a-InGaZnO4 cooled at a rate of 270 × 10¹² K/s, In atom (with a share of the trapped electrons; neighbours O at 2.06, 2.15 and 2.63 Å; nearest metal In at 2.83 Å; 3.51 Å from the defect) at an O vacancy holding one H (charge -1; as H on metal; the missing O was bonded to 2 In, 1 Ga and 1 Zn; nearest metals Ga at 1.8 Å, Zn at 1.9 Å, In at 2.3 Å, In at 3.5 Å and In at 3.6 Å) by LAK ΔSCF on r2SCAN geometries (remark: not checked against measurements; a learned potential made the glass; metals trap two of the electrons, and in HSE06 such forms are almost never as stable as charge +1; includes a lasting rearrangement of the glass; without the cell's charged background, about 0.2 eV higher per unit of positive charge) -> In 3d binding energy relative to the average for indium in the defect-free film 0.04 eV